Ga3AlPN2As [Pm] was studied in hybrid DFT (HSE06) (remark: doubtful: it includes the strain energy of another functional's geometry), where its energy of mixing from Ga3AlP3As and Ga3AlN3As in the Pm structure equals 20.72 meV/atom.